First-principles data

## In0.1875Ga0.8125P/Al0.9375Ga0.0625As0.3125P0.6875 on In0.1875Ga0.8125P(001)
HSE06 with spin–orbit coupling results
barrier height for electrons going from In0.1875Ga0.8125P to Al0.9375Ga0.0625As0.3125P0.6875: -0.466 eV
barrier height for holes going from In0.1875Ga0.8125P to Al0.9375Ga0.0625As0.3125P0.6875: 0.361 eV
calculated band gap of In0.1875Ga0.8125P: 2.201 eV
calculated band gap of Al0.9375Ga0.0625As0.3125P0.6875: 2.097 eV

## junction between K0.5Na0.5Nb0.5Sb0.5O3 and PbHf0.5Ti0.5O3 (substrate: K0.5Na0.5Nb0.5Sb0.5O3(001))
a dielectric-dependent hybrid with spin–orbit coupling results
remark: this method failed a lab check: barrier for electrons
barrier height for electrons going from K0.5Na0.5Nb0.5Sb0.5O3 to PbHf0.5Ti0.5O3: -0.331 eV

## junction between indium phosphide and InAlP (In fraction 0.625) (substrate: InP(001))
HSE06 with spin–orbit coupling results
barrier height for electrons going from InP to In0.625Al0.375P: 0.501 eV
barrier height for holes going from InP to In0.625Al0.375P: 0.051 eV
calculated band gap of InP: 1.384 eV
calculated band gap of In0.625Al0.375P: 1.937 eV

## junction between InAlAs (In fraction 0.5625) and AlAsSb (Sb fraction 0.625) (substrate: AlAs0.375Sb0.625(110))
HSE06 with spin–orbit coupling results
barrier height for electrons going from In0.5625Al0.4375As to AlAs0.375Sb0.625: 0.634 eV
barrier height for holes going from In0.5625Al0.4375As to AlAs0.375Sb0.625: -0.234 eV
calculated band gap of In0.5625Al0.4375As: 1.095 eV
calculated band gap of AlAs0.375Sb0.625: 1.495 eV

## junction between GaAsSb (Sb fraction 0.4375) and CdSSe (Se fraction 0.3125) (substrate: InP(110))
HSE06 with spin–orbit coupling results
remark: this method failed a lab check: barrier for electrons
barrier height for electrons going from GaAs0.5625Sb0.4375 to CdS0.6875Se0.3125: -0.370 eV

## In0.9375Ga0.0625P/In0.375Ga0.625As on InP(001)
HSE06 with spin–orbit coupling results
barrier height for electrons going from In0.9375Ga0.0625P to In0.375Ga0.625As: -0.299 eV
barrier height for holes going from In0.9375Ga0.0625P to In0.375Ga0.625As: -0.464 eV
calculated band gap of In0.9375Ga0.0625P: 1.365 eV
calculated band gap of In0.375Ga0.625As: 0.602 eV

## junction between calcium zirconate and strontium hafnate (substrate: CaZrO3(001))
a dielectric-dependent hybrid with spin–orbit coupling results
remark: this method failed a lab check: barrier for electrons
barrier height for electrons going from CaZrO3 to SrHfO3: 0.126 eV

## junction between InGaP (In fraction 0.5625) and AlGaAs (Al fraction 0.75) (substrate: GaAs(001))
HSE06 with spin–orbit coupling results
barrier height for electrons going from In0.5625Ga0.4375P to Al0.75Ga0.25As: 0.156 eV
barrier height for holes going from In0.5625Ga0.4375P to Al0.75Ga0.25As: -0.030 eV
calculated band gap of In0.5625Ga0.4375P: 1.835 eV
calculated band gap of Al0.75Ga0.25As: 1.961 eV

## Ge/Si0.71875Ge0.28125 on Si0.25Ge0.75(001)
HSE06 with spin–orbit coupling results
barrier height for electrons going from Ge to Si0.71875Ge0.28125: -0.499 eV
barrier height for holes going from Ge to Si0.71875Ge0.28125: 0.520 eV
calculated band gap of Ge: 0.704 eV
calculated band gap of Si0.71875Ge0.28125: 0.725 eV

## junction between InGaP (In fraction 0.1875) and InAlAs (In fraction 0.125) (substrate: GaAs(001))
HSE06 with spin–orbit coupling results
barrier height for electrons going from In0.1875Ga0.8125P to In0.125Al0.875As: -0.037 eV
barrier height for holes going from In0.1875Ga0.8125P to In0.125Al0.875As: 0.058 eV
calculated band gap of In0.1875Ga0.8125P: 1.849 eV
calculated band gap of In0.125Al0.875As: 1.869 eV

## junction between MgSeTe (Te fraction 0.875) and Cd0.875Mg0.125Se0.25Te0.75 (substrate: Hg0.25Mg0.75Te(001))
HSE06 with spin–orbit coupling results
barrier height for electrons going from MgSe0.125Te0.875 to Cd0.875Mg0.125Se0.25Te0.75: -0.991 eV
barrier height for holes going from MgSe0.125Te0.875 to Cd0.875Mg0.125Se0.25Te0.75: -0.515 eV
calculated band gap of MgSe0.125Te0.875: 2.810 eV
calculated band gap of Cd0.875Mg0.125Se0.25Te0.75: 1.304 eV

## junction between InGaP (In fraction 0.8125) and InAsP (P fraction 0.75) (substrate: InP(001))
HSE06 with spin–orbit coupling results
barrier height for electrons going from In0.8125Ga0.1875P to InAs0.25P0.75: -0.175 eV
barrier height for holes going from In0.8125Ga0.1875P to InAs0.25P0.75: -0.100 eV
calculated band gap of In0.8125Ga0.1875P: 1.368 eV
calculated band gap of InAs0.25P0.75: 1.094 eV

## Al0.5625Ga0.4375N/GaN on GaN(0001)
HSE06 with spin–orbit coupling results
barrier height for electrons going from Al0.5625Ga0.4375N to GaN: -0.648 eV
calculated band gap of Al0.5625Ga0.4375N: 4.217 eV
calculated band gap of GaN: 3.223 eV

## junction between InAlAs (In fraction 0.3125) and InAsP (P fraction 0.3125) (substrate: InP(001))
HSE06 with spin–orbit coupling results
barrier height for electrons going from In0.3125Al0.6875As to InAs0.6875P0.3125: -0.813 eV
barrier height for holes going from In0.3125Al0.6875As to InAs0.6875P0.3125: -0.265 eV
calculated band gap of In0.3125Al0.6875As: 1.709 eV
calculated band gap of InAs0.6875P0.3125: 0.631 eV

## junction between AlGaSb (Al fraction 0.5) and AlGaSb (Al fraction 0.9375) (substrate: GaSb(001))
HSE06 with spin–orbit coupling results
barrier height for electrons going from Al0.5Ga0.5Sb to Al0.9375Ga0.0625Sb: 0.042 eV
barrier height for holes going from Al0.5Ga0.5Sb to Al0.9375Ga0.0625Sb: 0.197 eV
calculated band gap of Al0.5Ga0.5Sb: 1.184 eV
calculated band gap of Al0.9375Ga0.0625Sb: 1.423 eV

## InAs0.625Sb0.375/GaSb on GaSb(001)
HSE06 with spin–orbit coupling results
remark: a layer has next to no gap
barrier height for electrons going from InAs0.625Sb0.375 to GaSb: 0.735 eV
barrier height for holes going from InAs0.625Sb0.375 to GaSb: -0.167 eV
calculated band gap of InAs0.625Sb0.375: 0.022 eV
calculated band gap of GaSb: 0.589 eV